Simulation summary

crystal; space group; method; result
La3MgIr; P-1; r²SCAN; "principal EFG component Vzz at the Mg site -0.29 ×10²¹ V/m²; quadrupole asymmetry parameter for magnesium 0.77; magnitude of the Mg quadrupole coupling constant 1.38 MHz; highest ν_NQR(Mg) 0.379 MHz"
K3Y2USe6; C2/m; r2SCAN+rVV10; "principal EFG component Vzz at the Y site 0.95 ×10²¹ V/m²; quadrupole asymmetry parameter for yttrium 0.00"
AgAl7; P-1; r²SCAN; "principal EFG component Vzz at the Ag site -0.59 ×10²¹ V/m²; quadrupole asymmetry parameter for silver 0.29"
NbVCu2Si4; P4mm; r²SCAN; "principal EFG component Vzz at the Nb site -1.90 ×10²¹ V/m²; quadrupole asymmetry parameter for niobium 0.00; magnitude of the Nb quadrupole coupling constant 14.7 MHz; highest ν_NQR(Nb) 2.45 MHz; principal EFG component Vzz at the V site -2.85 ×10²¹ V/m²; quadrupole asymmetry parameter for vanadium 0.00"
BSCCO-2212 (Bi2212); Ccc2; r2SCAN+U+rVV10; "principal EFG component Vzz at the Cu site -3.77 ×10²¹ V/m²; quadrupole asymmetry parameter for copper 0.09; magnitude of the Cu quadrupole coupling constant 20.0 MHz; highest ν_NQR(Cu) 10.0 MHz"
Ca2Au3; Immm; r²SCAN; "principal EFG component Vzz at the Ca site -1.59 ×10²¹ V/m²; quadrupole asymmetry parameter for calcium 0.86; magnitude of the Ca quadrupole coupling constant 1.56 MHz; highest ν_NQR(Ca) 0.309 MHz"
BiIn2CrS6; P21/m; r2SCAN+rVV10; "principal EFG component Vzz at the Bi site -22.4 ×10²¹ V/m²; quadrupole asymmetry parameter for bismuth 0.76; magnitude of the Bi quadrupole coupling constant 229 MHz; highest ν_NQR(Bi) 36.3 MHz; principal EFG component Vzz at the Cr site 4.93 ×10²¹ V/m²; quadrupole asymmetry parameter for chromium 0.12"
AcAl(PO4)2; C2/m; r²SCAN; "principal EFG component Vzz at the P site -1.45 ×10²¹ V/m²; quadrupole asymmetry parameter for phosphorus 0.19"
YCo4Sn12; Im-3; r²SCAN; "principal EFG component Vzz at the Sn site -21.4 ×10²¹ V/m²; quadrupole asymmetry parameter for tin 0.32"
YMn2AlO2(BO3)2; Pc; r2SCAN+U; "principal EFG component Vzz at the Y site -8.02 ×10²¹ V/m²; quadrupole asymmetry parameter for yttrium 0.96; principal EFG component Vzz at the Al site 2.30 ×10²¹ V/m²; quadrupole asymmetry parameter for aluminum 0.42; magnitude of the Al quadrupole coupling constant 8.14 MHz; highest ν_NQR(Al) 2.37 MHz"
La3In3AlGe2; P-62m; r²SCAN; "principal EFG component Vzz at the Ge site -12.5 ×10²¹ V/m²; quadrupole asymmetry parameter for germanium 0.00; magnitude of the Ge quadrupole coupling constant 59.2 MHz; highest ν_NQR(Ge) 9.87 MHz"
Zr2TaMo; P4mm; r²SCAN; "principal EFG component Vzz at the Ta site 13.7 ×10²¹ V/m²; quadrupole asymmetry parameter for tantalum 0.00; magnitude of the Ta quadrupole coupling constant 1053 MHz; highest ν_NQR(Ta) 226 MHz; principal EFG component Vzz at the Mo site 4.81 ×10²¹ V/m²; quadrupole asymmetry parameter for molybdenum 0.00"
Tl2Ag2PaSe4; C2/m; r2SCAN+rVV10; "principal EFG component Vzz at the Tl site 3.49 ×10²¹ V/m²; quadrupole asymmetry parameter for thallium 0.73; principal EFG component Vzz at the Ag site -1.59 ×10²¹ V/m²; quadrupole asymmetry parameter for silver 0.79"
La2CoNi3Si4; P-4m2; r²SCAN; "principal EFG component Vzz at the La site -2.22 ×10²¹ V/m²; quadrupole asymmetry parameter for lanthanum 0.43; magnitude of the La quadrupole coupling constant 11.1 MHz; highest ν_NQR(La) 2.33 MHz; principal EFG component Vzz at the Co site -3.71 ×10²¹ V/m²; quadrupole asymmetry parameter for cobalt 0.00"
LaFeGa4; Pmma; r²SCAN; "principal EFG component Vzz at the La site 5.09 ×10²¹ V/m²; quadrupole asymmetry parameter for lanthanum 0.68; magnitude of the La quadrupole coupling constant 25.4 MHz; highest ν_NQR(La) 5.16 MHz; principal EFG component Vzz at the Fe site 2.43 ×10²¹ V/m²; quadrupole asymmetry parameter for iron 0.40"
Y2Ru3Ga4; Fmmm; r²SCAN; "principal EFG component Vzz at the Y site -3.53 ×10²¹ V/m²; quadrupole asymmetry parameter for yttrium 0.22; principal EFG component Vzz at the Ga site -7.73 ×10²¹ V/m²; quadrupole asymmetry parameter for gallium 0.39; magnitude of the Ga quadrupole coupling constant 32.0 MHz; highest ν_NQR(Ga) 16.4 MHz"